CsCl-type NiAl Σ3 (112)[1-10] symmetric tilt boundary with Ag replacing Al, solute concentration per unit boundary area: 1.24 nm⁻² by GGA-PBEsol (remark: not checked against measurements) → ΔE_seg, most stable site, referenced to the like site in bulk NiAl (negative for binding) -0.38 eV